## ZnSe (zinc monoselenide), Sn<sub>Zn</sub> center, net charge +2 e
DFT (r2SCAN) results
separation between the tin atom and each of its 4 nearest selenium atoms: 2.56 Å
spring constant along the Sn–Se axis for each of the 4 nearest Se atoms: 6.9 eV/Å²